Computed values

Calculations on a surface Hf atom (bonded to 5 O, and to S of the adsorbate; 1.7 Å below the adsorbate-free surface's top heavy atom) beside reacted EtSH (split into C2H5S (on Hf) and H (on O)) on pristine am-HfO₂ surface (coverage 0.84 × 10¹⁴ cm⁻²) with HSE06 ΔSCF on r2SCAN+rVV10 geometries (remark: its lab check passed, but had no case like this; one small patch, and a learned potential made the glass; its calibration, in a metal, may not carry over; other products may be lower; less sure for a transition metal in a compound) yield a Hf 4f7/2 BE (vs. E_vac of the adsorbate-free surface, one-point calibration to experiment) of 21.57 eV.

With HSE06//r2SCAN+rVV10, we obtain for the reaction H(surface) + 1/2 Cl2(g) → Cl(surface) + 1/2 H2(g) on Ge(100)-(2×1) passivated with one H per dimer atom, in which 0.8 H/nm² have been swapped for Cl (1.28 nm^2 surface supercell) (remark: r2SCAN+rVV10 missed its lab check on metals) an average reaction energy from zero to this coverage of -1.50 eV.

With r2SCAN on PBEsol geometries, we obtain for randomly placed Pt atoms on Cu sites in CuAl₂ [I4/mcm] (9% of Cu sites, equivalent to 2.9 per 100 total lattice sites) a density of states at the Fermi level of 0.32 states/(eV atom).

Calculations on a shorted capacitor of polar (Pca21) Hf0.5Zr0.5O2 (001) between Ti-ended TiN(111) electrodes (8 cation planes thick, ordered alloy, rock-salt TiN strained to fit the film, abrupt single-domain model, polarization counted from cubic fluorite, with Nb in place of the metal of the electrode's first plane at its top interface, polarized toward the top interface, at the interface that the polarization points away from) with r2SCAN+rVV10 (remark: not checked against measurements) yield an out-of-plane separation Δz between the film's outermost cations and the electrode's terminating plane of 2.80 angstrom, an out-of-plane buckling of the electrode's atomic layer adjacent to the film of 0.15 angstrom, an areal Bader charge density of the nearer half of the electrode of 5.96 e/nm², a Bader atomic charge averaged over the film's outermost O atoms of -1.40 e and a largest outward offset of the film's O from its terminal cation layer of 1.70 angstrom.

Calculations on an unsupported 4-cation-layer slab model of the rutile (P42/mnm) TiO₂ (110) surface (2×1 surface cell, 38 Å², top and bottom faces each with 1 substitutions of 2 Cl for one O) with r2SCAN+rVV10 (remark: not checked against measurements) yield an interlayer relaxation between cation layers 1 and 2 relative to the bulk (numbered from the surface, averaged over both faces) of 1.7 % and an interlayer relaxation between cation layers 2 and 3 relative to the bulk (numbered from the surface, averaged over both faces) of 1.2 %.

Calculations on Rh(100) + 7.0 S/nm² (adsorbed on the bare surface) (1.15 nm^2 surface supercell) with r2SCAN+rVV10 (remark: its electronic state is in doubt; r2SCAN+rVV10's magnetism here may be an artefact; this method missed its lab check on level shifts) yield a surface work function of 5.22 eV and a change in work function from the unmodified surface of 0.02 eV.

Calculations on an interstitial silver atom (Agᵢ) in rhombohedral Sb₂Te₃ with r2SCAN+rVV10 with HSE06 band edges + a hydrogenic model with r2SCAN's band mass (remark: an unsure finite-size correction; a lower state may be missing; spin-orbit coupling matters here, and is left out; less sure for a partly filled d or f shell; this method missed its lab check) yield a (0/+1) charge transition level above the VBM of 0.43 eV and a (0/+1) charge transition level below the CBM of 0.00 eV.

With r2SCAN+rVV10//rev-vdW-DF2, we obtain for CH₃C(ads) → CH₃(ads) + C(ads) on Al-terminated NiAl(100) (remark: the same calculation in rev-vdW-DF2 missed its lab check) a transition-state energy relative to the adsorbed reactant of 1.39 eV.

Calculations on a Zn atom (bonded to 4 O; 2.46 Å from the defect) at interstitial H (charge +1; as a hydroxyl; nearest metals Zn at 2.3 Å, Zn at 2.5 Å, Zn at 2.5 Å, Zn at 2.6 Å and Zn at 2.7 Å) in non-crystalline Ga-Zn oxide of metal composition Ga:Zn = 1:5 with r²SCAN (remark: not checked against measurements; a learned potential made the glass; without the cell's charged background, about 0.2 eV higher per unit of positive charge; with the core hole its sign may differ) yield an initial-state Zn 1s core-level binding energy shift relative to the Zn average in the defect-free film of 0.16 eV and an initial-state Zn 1s core-level shift (CLS) from the same atom's binding energy in the pristine structure of 0.38 eV.

With rev-vdW-DF2, we obtain for the conversion of the adsorbates Al(CH₃CH(CH₂)CH₃)3Cl and RuCl₃ into the adsorbates Al(CH₃CH(CH₂)CH₃)2Cl and Ru(CH₃CH(CH₂)CH₃)Cl₃ on RuAl(110) terminated by a mixed Al–Ru layer (remark: this method missed its lab check) an E_act vs. separately adsorbed reactants of 0.60 eV.

Calculations on the pre-reaction complex of the gas-phase silylation ReCl₅ + SiH₂Cl₂ → Re(SiHCl₂)Cl₄ + HCl (2S+1 = 3) with PBE0-D3(BJ)//ωB97X-D3(BJ) (ωB97X-V for some structures) (remark: not checked against measurements; strong spin-orbit coupling is left out) yield a H(298 K) − ΣH(free reactants, 298 K) of -14.4 kJ mol⁻¹.

Calculations on the elementary step N₂O* → NO* + N* on EtCp-covered Mo(110) (2.3 EtCp nm⁻²) (cell cross-section 1.75 nm^2) with RPBE//rev-vdW-DF2 (remark: not checked against measurements; an adsorbed state may be short-lived; it may split as it lands) yield a reaction energy at infinite separation of the adsorbed species of -1.77 eV.

Calculations on V_O near the SiO₂/Si(110) interface (2.6 Å into the amorphous SiO2 from interface 1, total charge 0, reaction: Si-Si + H2 → Si-H + H-Si) with HSE06 (remark: one path at one site in one model; may include a change elsewhere in the stack; not checked against measurements) yield an energy of the initial state with respect to the neutral site plus free H₂ of 0.11 eV, a transition-state energy relative to the isolated neutral site and gas-phase H₂ of 2.28 eV and a FS energy referenced to the separated reactants, neutral site and gas-phase H₂ of -0.69 eV.

With optB88-vdW//rev-vdW-DF2, we obtain for the reaction BH3* → BH2* + H* on Ru(10-15) precovered with 11.8 B per nm² (1.35 nm² cell) (remark: the same calculation in rev-vdW-DF2 missed its lab check on clean surfaces' barriers) a transition-state energy relative to the adsorbed reactant of 0.18 eV, a reverse Ea relative to isolated adsorbed products of 0.36 eV, a transition-state energy referenced to the vapour-phase reactant of -2.31 eV and a transition-state destabilization relative to the clean surface, both energies referenced to the gas (positive = less stable) of 0.26 eV.

With transition-state theory on r2SCAN+rVV10, we obtain for the reaction As-Se + NH3 → As-NH2 + H-Se of one molecule with one As-Se bond in amorphous phase of As₂Se₃ (one representative site, d(As–Se) = 2.42 Å, ∠As–Se–As = 100°, attacked As bound to 3 Se, leaving Se to 2 As) (remark: not checked against measurements; a learned potential made the glass; no tunnelling or back reaction) a log10 prefactor (s⁻¹, incl. ZPE term, 25 °C) of 14.7, a log10 of the first-order rate constant in s⁻¹ at 400 °C for a molecule adjacent to the bond of 4.6, a log10 of the reaction rate per bond in s⁻¹ at 400 °C, in equilibrium with the gas at 1 bar of -5.4, a log10 prefactor (s⁻¹, incl. ZPE term, 400 °C) of 13.2, a log10 of the first-order rate constant in s⁻¹ at 900 °C for a molecule adjacent to the bond of 7.8 and a log10 of the reaction rate per bond in s⁻¹ at 900 °C, in equilibrium with the gas at 1 bar of -0.8.

With PBEsol ΔSCF on r2SCAN+rVV10 geometries, we obtain for a C atom (in a molecule with no bond to the surface; bonded to 2 H, N and C; C-N 1.46 Å, C-C 1.53 Å; one of 5 alike) of intact adsorbed Ta(NtBu)(NEt2)3 on NH₂/NH-terminated β-Si₃N₄(0001) with 6.0 NH₂ nm⁻² and 6.0 NH nm⁻² (coverage 0.67 × 10¹⁴ cm⁻²) (remark: not checked against measurements) a core-level C 1s binding-energy shift (relative to C bonded to 2 H, N and C in gaseous Ta(NtBu)(NEt2)3, a mean over 6 such atoms) of -0.61 eV.

With PBEsol on HSE06 geometries, we obtain for a cobalt-on-boron substitution (Co_{B}) in c-BN (charge +1, spin 1/2, about Cs symmetry, nucleus: N with 4 B at 1.54 to 1.57 Å, 3.96 Å from the atom with the most spin) a ¹⁴N isotropic hyperfine coupling constant of 4.95 MHz, a nitrogen-14 anisotropic hyperfine parameter (A∥ − a)/2 of 1.23 MHz, a CQ(¹⁴N) of -0.27 MHz and a Voronoi atomic spin population ρ of 0.019 electrons.

With HSE06 on r2SCAN geometries, we obtain for Sc on Ga's site at the threading edge (a-type) dislocation in GaN [P6₃mc] (Burgers vector 1/3⟨11-20⟩, line along [0001], glide plane (1-100), core structure: 8 ring, one defect per 10.4 Å of line) (remark: the same calculation in r2SCAN missed its lab check in Si; the clean core has a lower form, which was corrected for; the core shifts or is rebuilt, so it depends on the defects' spacing) a defect–dislocation interaction energy, attraction counted as positive, Fermi energy 0.65 eV above the valence band edge of 1.71 eV and a defect–dislocation interaction energy, attraction counted as positive, Fermi energy 2.84 eV above the valence band edge of 1.71 eV.

With r²SCAN, we obtain for F on O's site next to F on O's site in θ-Al2O3 [C2/m] (in its lowest form at each charge) (remark: not checked against measurements) a lowest principal elastic dipole moment at charge 0 (positive sign: defect expands the lattice) of 3.5 eV, a middle principal value of the elastic dipole tensor Pij at q = 0 (positive = expands the crystal) of 8.7 eV and a maximum eigenvalue of the elastic dipole tensor Pij for q = 0 (positive = expansive) of 11.2 eV.

With ωB97X-D3(BJ), we obtain for the reactant complex of the gas-phase abstraction Ni(acac)2 + NH2 → Ni(CH3C(O)CHC(CH2)O)(acac) + NH3 (quartet; acac: acetylacetonate) a r_C–H (bond cleaved in the reaction) of 1.10 angstrom, a Mayer bond order for the carbon–hydrogen bond that undergoes cleavage in the reaction of 0.96, a distance between the N and H atoms that become bonded in the reaction of 4.66 angstrom and a Mayer bond order of the new N–H bond made by the reaction of 0.00.

Calculations on Au on Si's site next to Te on Si's site in diamond cubic Si [Fd-3m] (in its lowest form at each charge) with DD-r2SCAN (remark: the spin is unsure) yield a lowest eigenvalue of the elastic dipole tensor in charge state +1, with the Fermi level at the VBM (positive for lattice expansion) of -0.5 eV, an intermediate principal value of the elastic dipole tensor (positive = expansive) for charge state +1, Fermi level at the VBM of 14.3 eV and a largest principal value of the elastic dipole tensor in charge state +1 with the Fermi level at the VBM (positive for lattice expansion) of 15.8 eV.

Calculations on gaseous HfMeCl2 (name: dichloro(methyl)hafnium) with binary-encounter-Bethe (BEB) theory on G0W0 levels//ωB97X-D3(BJ) (remark: not checked against measurements) yield a total electron-impact ionization cross section at 8 eV of 0.0537 Å², a total electron-impact ionization cross section at 10 eV of 0.347 Å², a total electron-impact ionization cross section at 12 eV of 0.782 Å², a total electron-impact ionization cross section at 15 eV of 2.90 Å², a total electron-impact ionization cross section at 20 eV of 6.66 Å² and a total electron-impact ionization cross section at 30 eV of 11.3 Å².

With r2SCAN+rVV10//rev-vdW-DF2, we obtain for SiH₄* + Br* → SiH₃* + HBr* on Si-terminated tetragonal MoSi₂(112) at a precoverage of 6.5 Br/nm² (cell cross-section 1.24 nm^2) (remark: the same calculation in rev-vdW-DF2 missed its lab check on clean surfaces' barriers; the surface itself rearranges; the layer has a lower arrangement that the search missed; the layer rearranges into a higher form than its reference, and a lower one may exist) an E_act vs. separately adsorbed reactants of 2.22 eV.

Calculations on a chromium-on-indium substitution (Cr_{In}) in cubic In₂O₃ (1×10²⁰ cm⁻³ of neutral defects at In(C2) sites, each with 3 unpaired electrons) with r2SCAN + T-matrix and Boltzmann transport (remark: this method missed its lab check; leaves out scattering by the defect's spin or reorientation) yield a mean phonon-defect scattering rate τ⁻¹ at a frequency of 0.5 THz of 0.0082 ns⁻¹, a mean phonon-defect scattering rate τ⁻¹ at a frequency of 1 THz of 0.13 ns⁻¹, a mean phonon-defect scattering rate τ⁻¹ at a frequency of 1.5 THz of 0.68 ns⁻¹, a mean phonon-defect scattering rate τ⁻¹ at a frequency of 2 THz of 2.3 ns⁻¹, a mean phonon-defect scattering rate τ⁻¹ at a frequency of 3 THz of 15 ns⁻¹ and a mean phonon-defect scattering rate τ⁻¹ at a frequency of 4 THz of 37 ns⁻¹.

Calculations on C on O's site next to Ca on Zr's site in monoclinic ZrO2 [P21/c] (charge +4, at a 3-fold site of O, C1 symmetry, local vibrational mode: the 3rd highest of 4, mostly of atoms other than the defect's C) with r²SCAN yield a mode kinetic energy fraction on O at 1.29 Å from the defect C atom (higher value of 2 such neighbors) of 0.35, a fraction of the mode's kinetic energy on an O atom 1.29 Å from the defect's C (smaller fraction of 2 such atoms) of 0.34 and a fraction of the mode's kinetic energy on one O atom 1.27 Å from the defect C atom of 0.31.

Calculations on one Si atom on defective freestanding ML 1H-WS₂ (single S vacancy in the top plane) with transition-state theory on HSE06-D3(BJ) on r2SCAN+rVV10 geometries (remark: not checked against measurements; bonds of the sheet break open; the atom probably desorbs more easily than it passes; assumes that the spin changes freely; rough, by a factor of ten or more; no tunnelling) yield a log10 k in s⁻¹ for penetration from the landing site, arrival from above, 25 °C of -62.3 and a log10 k in s⁻¹ for penetration from the landing site, arrival from above, 400 °C of -20.6.

Calculations on a loss peak (mostly the O-H stretch of weakly hydrogen-bonded OH bonded to Si; the lower in wavenumber of 2 such) in the infrared difference spectrum (after less before, reacting groups only, field normal to the surface, 20 cm-1 line width) of the step O-H* + SiMe2(NMe2)2 → O-SiMe2(NMe2)* + HNMe2 on α-cristobalite SiO2(101) with 4.9 single silanols per nm² (1.6 nm² cell) with r2SCAN+rVV10 (remark: such values missed their lab check in r2SCAN+rVV10; the product may have lower forms) yield a band position (harmonic approximation) of 3696 1/cm.

Calculations on an In atom (neighbours O at 2.13, 2.14, 2.15 and 2.21 Å; nearest metal Zn at 3.13 Å; 2.16 Å from the defect) with the most spin in its sphere at an O vacancy with one H 3.1 Å away (charge 0; as H on metal; the missing O was bonded to 2 In and 2 Ga; the metals nearest to the vacant site are Zn at 2.2 Å, In at 2.2 Å, In at 2.3 Å, In at 2.5 Å and Ga at 3.6 Å) in In-Ga-Zn oxide (amorphous, 3:2:1 metal atomic ratio) with HSE06 on r2SCAN geometries (remark: a learned potential made the glass; it may ionize in a larger cell; this form is never the stable one in HSE06) yield a s-projected atomic spin population (PAW sphere) of 0.128 electrons, a p contribution to the atom's net spin in its projector augmented-wave (PAW) sphere of 0.056 electrons and a d-projected spin population within the atomic PAW sphere of 0.007 electrons.

Calculations on one Kr atom in amorphous phase of Al₃O₃N (most stable location in one simulation box, center-to-nearest-atom distance in undisturbed glass: 2.1 Å, shortest contact: Kr···Al 2.51 Å) with r2SCAN on r2SCAN+rVV10 geometries (remark: not checked against measurements; a learned potential made the glass; bonds of the glass change) yield an incorporation energy E_inc (free-gas reference, negative means bound) of 3.68 eV.

With collision-limit rate theory on PBE0-D3(BJ)//ωB97X-D3(BJ), we obtain for the gas-phase ligand exchange ScCp2Cl + Al(CH3)3 → Sc(CH3)Cp2 + Al(CH3)2Cl (remark: not checked against measurements; no saddle was found, and the real rate may be far lower) a log10 of an upper limit on the rate constant (cm³ molecule⁻¹ s⁻¹) at 100 °C in the high-pressure limit of -18.3, a log10 of an upper limit on the rate constant (cm³ molecule⁻¹ s⁻¹) at 200 °C in the high-pressure limit of -16.3, a log10 of an upper limit on the rate constant (cm³ molecule⁻¹ s⁻¹) at 300 °C in the high-pressure limit of -15.0 and a log10 of an upper limit on the rate constant (cm³ molecule⁻¹ s⁻¹) at 400 °C in the high-pressure limit of -14.1.

Calculations on atomic Pt on a single ZrS₂ sheet (1T polytype, isolated adatom) with transition-state theory on r2SCAN+rVV10 (remark: this method missed its lab check on barriers) yield a per-path rate constant for hopping in the lowest-barrier direction at 25 °C of 16 s⁻¹, a per-path rate constant for hopping in the lowest-barrier direction at 100 °C of 2700 s⁻¹, a per-path rate constant for hopping in the lowest-barrier direction at 250 °C of 990000 s⁻¹ and a per-path rate constant for hopping in the lowest-barrier direction at 400 °C of 2.6e+07 s⁻¹.

Calculations on the reaction O-H* + Zr(NMe2)4 → O-Zr(NMe2)3* + HNMe2 (first ligand exchange) on a-InGaZnO₄ surface with an areal OH density of 6.9 × 10¹⁴ cm⁻² (slab area 1.16 nm² per cell) with RPBE//r2SCAN+rVV10 (remark: not checked against measurements; one patch of a glass that a learned potential made) yield a final-state energy with the by-product desorbed, referenced to the isolated reactants of -0.55 eV, a ΔE_rxn (separated reactants → separated products, best site found) of -0.72 eV, a reaction energy from isolated reactants to adsorbed products (before desorption) of -0.41 eV and a gaseous product desorption energy of -0.14 eV.